| Crystal | Symmetry | Method | Result |
|---|---|---|---|
| TlFePO4 | No. 15 | r²SCAN | net moment 0.00 μB/atom |
| CrNiAs2Se6 | No. 5 | PBE | density of states within about 0.2 eV of the Fermi level 0.271 states/eV per atom; spin polarisation near the Fermi level -12.81 %; largest spin moment on one atom 2.464 μB |